Within HSE06, La2Co3NiSi4 (P-4m2) is found to have a density of electronic states g(E) within roughly 0.4 eV on either side of the Fermi level of 0.396 states/eV per atom, a spin polarisation near the Fermi level of 11.69 % and a maximum local spin moment of 1.620 Bohr magnetons.
A neutral selenium-on-sulfur antisite defect in Hf4SeS (P-6m2) (24 atoms/cell) was studied in PBEsol, where its density of electronic states g(E) within roughly 0.4 eV on either side of the Fermi level equals 0.458 states/eV per atom.
Within r2SCAN, Ag substituting for Au in Sr2CoAuN (P4/mmm) (1 in 6) is found to have a density of electronic states g(E) within roughly 0.4 eV on either side of the Fermi level of 0.426 states/eV per atom.
Within SG4, a neutral Ti-on-Si antisite (next to 4 Mo, 2 Si and 4 Ti) in Ti2Mo4Si5 (C2/c) (44-atom cell) is found to have a density of electronic states g(E) within roughly 0.4 eV on either side of the Fermi level of 0.641 states/eV per atom.